{"compound": "Al₆P₅As", "space_group": "P4̄m2, #115", "system": "-1.6% uniaxial strain along [001]", "method": "DFT (r2SCAN)", "ΔE vs. the undeformed cell [meV atom⁻¹]": 1.501, "uniaxial stress (+ tensile, − compressive) [GPa]": -1.409}
{"compound": "Ba4Y3LuO10", "space_group": "Cm", "system": "-2% biaxial strain in the (010) plane", "method": "DFT-PBEsol", "ΔE vs. the undeformed cell [meV atom⁻¹]": 7.154, "average in-plane stress (σxx + σyy)/2 (tensile > 0) [GPa]": -3.248}
{"compound": "BaTa₂As₂O₁₁", "space_group": "R3̄m, #166", "system": "+1.2% biaxial strain in the (11-20) plane", "method": "DFT-PBEsol", "ΔE vs. the undeformed cell [meV atom⁻¹]": 1.959, "average in-plane stress (σxx + σyy)/2 (tensile > 0) [GPa]": 1.663}
{"compound": "Cd₂SnSiP₄", "space_group": "I4̄, #82", "system": "-2.4% biaxial strain in the (110) plane", "method": "DFT-PBEsol", "ΔE vs. the undeformed cell [meV atom⁻¹]": 11.13, "average in-plane stress (σxx + σyy)/2 (tensile > 0) [GPa]": -3.253}
{"compound": "KIrS₂", "space_group": "R3m, #160", "system": "+3% uniaxial strain along [0001]", "method": "DFT (r2SCAN)", "ΔE vs. the undeformed cell [meV atom⁻¹]": 4.833, "uniaxial stress (+ tensile, − compressive) [GPa]": 2.533}
{"compound": "MgBi₂Te₄", "space_group": "R3̄m, #166", "system": "+1.2% shear strain between [0001] and [1-100]", "method": "optB86b-vdW", "ΔE vs. the undeformed cell [meV atom⁻¹]": 0.363, "shear stress [GPa]": 0.305}
{"compound": "Al₃GaC₂O₂", "space_group": "Fmm2, #42", "system": "+0.8% uniaxial strain along [010]", "method": "DFT-PBEsol", "ΔE vs. the undeformed cell [meV atom⁻¹]": 0.477, "uniaxial stress (+ tensile, − compressive) [GPa]": 1.666}
{"compound": "β-W-type Nb₃In", "system": "-1% biaxial strain in the (110) plane", "method": "PET-OMAD-S (machine-learned potential)", "ΔE vs. the undeformed cell [meV atom⁻¹]": 1.287, "average in-plane stress (σxx + σyy)/2 (tensile > 0) [GPa]": -1.193}
{"compound": "AlTe", "space_group": "R3̄m, #166", "system": "-1.5% biaxial strain in the (0001) plane", "method": "PBEsol+D3", "ΔE vs. the undeformed cell [meV atom⁻¹]": 3.834, "average in-plane stress (σxx + σyy)/2 (tensile > 0) [GPa]": -1.300}
{"compound": "InGaAsP", "space_group": "P4̄m2, #115", "system": "+1.5% uniaxial strain along [001], other dimensions held", "method": "DFT (r2SCAN)", "ΔE vs. the undeformed cell [meV atom⁻¹]": 1.834, "uniaxial stress (+ tensile, − compressive) [GPa]": 1.609}
{"compound": "Se₄O₉", "space_group": "R3̄, #148", "system": "-1% biaxial strain in the (0001) plane", "method": "DFT (LDA)", "ΔE vs. the undeformed cell [meV atom⁻¹]": 1.558, "average in-plane stress (σxx + σyy)/2 (tensile > 0) [GPa]": -2.187}
{"compound": "MgCu₂Ga", "space_group": "P4/mmm, #123", "system": "+3.6% shear strain between [100] and [001]", "method": "SevenNet-l3i5 (machine-learned potential)", "ΔE vs. the undeformed cell [meV atom⁻¹]": 2.036, "shear stress [GPa]": 1.280}
{"compound": "MgZnSeS", "space_group": "P1, #1", "system": "-1.2% biaxial strain in the (001) plane", "method": "PET-MAD-S 1.6 (machine-learned potential)", "ΔE vs. the undeformed cell [meV atom⁻¹]": 1.937, "average in-plane stress (σxx + σyy)/2 (tensile > 0) [GPa]": -1.139}
{"compound": "Al5P3As2", "space_group": "R3m", "system": "+1.2% biaxial strain in the (0001) plane", "method": "r²SCAN-L", "ΔE vs. the undeformed cell [meV atom⁻¹]": 3.606, "average in-plane stress (σxx + σyy)/2 (tensile > 0) [GPa]": 2.194}
{"compound": "Li2HfCl6", "space_group": "R-3", "system": "-3% uniaxial strain along [11-20]", "method": "optB88-vdW", "ΔE vs. the undeformed cell [meV atom⁻¹]": 3.101, "uniaxial stress (+ tensile, − compressive) [GPa]": -1.541}
{"compound": "anosovite-type Ta₃N₅", "system": "+2.25% biaxial strain in the (010) plane, other dimensions held", "method": "DFT-PBEsol", "ΔE vs. the undeformed cell [meV atom⁻¹]": 22.44, "average in-plane stress (σxx + σyy)/2 (tensile > 0) [GPa]": 12.01}
{"compound": "Ti₂RuSi₂", "space_group": "Immm, #71", "system": "+1.6% biaxial strain in the (001) plane, other dimensions held", "method": "PET-OMat-S (machine-learned potential)", "ΔE vs. the undeformed cell [meV atom⁻¹]": 10.73, "average in-plane stress (σxx + σyy)/2 (tensile > 0) [GPa]": 6.854}
{"compound": "PtNiCuAl₃", "space_group": "P3m1, #156", "system": "+2.4% uniaxial strain along [1-100], other dimensions held", "method": "DFT (r2SCAN)", "remark": "doubtful", "ΔE vs. the undeformed cell [meV atom⁻¹]": 6.094}
{"compound": "rutile VO₂", "space_group": "P4₂/mnm, #136", "system": "+1% uniaxial strain along [110]", "method": "PET-OMat-S (machine-learned potential)", "ΔE vs. the undeformed cell [meV atom⁻¹]": 1.279, "uniaxial stress (+ tensile, − compressive) [GPa]": 3.838}
{"compound": "KAgSe", "space_group": "P4/nmm, #129", "system": "+1.8% shear strain between [001] and [110]", "method": "DFT (r2SCAN)", "ΔE vs. the undeformed cell [meV atom⁻¹]": 0.326, "shear stress [GPa]": 0.223}
{"compound": "TiAg", "space_group": "Pmma, #51", "system": "-2.4% biaxial strain in the (010) plane", "method": "EAM (force field)", "ΔE vs. the undeformed cell [meV atom⁻¹]": 10.93, "average in-plane stress (σxx + σyy)/2 (tensile > 0) [GPa]": -3.937}
{"compound": "MgGeO₃ ilmenite", "system": "-3% uniaxial strain along [0001]", "method": "DFT (r2SCAN)", "ΔE vs. the undeformed cell [meV atom⁻¹]": 7.982, "uniaxial stress (+ tensile, − compressive) [GPa]": -8.783}
{"compound": "gahnite (ZnAl₂O₄)", "system": "-2.25% uniaxial strain along [110], other dimensions held", "method": "mBEEF", "ΔE vs. the undeformed cell [meV atom⁻¹]": 5.310, "uniaxial stress (+ tensile, − compressive) [GPa]": -8.398}
{"compound": "B₄P₃Sb", "space_group": "P3m1, #156", "system": "-0.5% uniaxial strain along [1-100]", "method": "DFT (r2SCAN)", "ΔE vs. the undeformed cell [meV atom⁻¹]": 0.361, "uniaxial stress (+ tensile, − compressive) [GPa]": -1.737}